Simulation summary

iron(II) selenide (FeSe) (P4/nmm), uniaxial strain ε = +3% along [110] by PBE (remark: doubtful) -> density of states within about 0.2 eV of the Fermi energy 0.726 states/eV per atom, average electron speed at the Fermi level 2.465 10⁵ m/s
InGaAsBi (Pmm2), at the lattice parameters of InGaAsSb by PBE (remark: doubtful) -> density of states within about 0.2 eV of the Fermi energy 0.067 states/eV per atom
Pt-Au-Cu-Al compound PtAuCuAl (Pmmm), pressurized to 9 GPa by r²SCAN -> density of states within about 0.2 eV of the Fermi energy 0.324 states/eV per atom
Co2SiGe (P4/mmm), uniaxial strain ε = +2% along [110] by r²SCAN -> density of states within about 0.2 eV of the Fermi energy 0.239 states/eV per atom, average electron speed at the Fermi level 6.247 10⁵ m/s, spin polarisation near the Fermi level 5.40 %, largest local spin magnetic moment μ_spin 0.973 Bohr magnetons